Calculated properties

| compound | symmetry | method | formation energy [eV/atom] |
|---|---|---|---|
| rhombohedral SrRhF6 | R-3 | GGA-PBEsol | -2.4 |